First-principles data

| crystal | case | method | remark | binding energy Eb of the hafnium 4f7/2 level with respect to the vacuum level of the surface without adsorbates (calibrated to one measured line) [eV] |
|---|---|---|---|---|
| hydroxylated monoclinic HfO2(001), with 7.6 bridging OH per nm² | surface Hf atom (bonded to 6 O, and to N of the adsorbate; 1.1 Å below the adsorbate-free surface's top heavy atom) beside intact adsorbed N2H4, coverage 0.95 per nm² | r2SCAN ΔSCF on r2SCAN+rVV10 geometries | its lab check passed, but had no case like this; its calibration, in a metal, may not carry over; less sure for a transition metal in a compound | 21.38 |